gaseous BiMe2(CF3) by PBE0-D3(BJ) -> shortest center-to-ligand Bi-C distance 2.243 angstrom, r_max(Bi–C), central atom to ligand 2.311 angstrom, q_IAO of the central Bi 0.72 e, Bader charge of the central Bi atom 1.00 e